## Pb5 Sn1 Y2 (P4/mmm)
r2SCAN results
volume: 28.4 Å³/atom

## Y5GeSi2 (Cmcm)
r2SCAN+rVV10 results
volume: 24.7 Å³/atom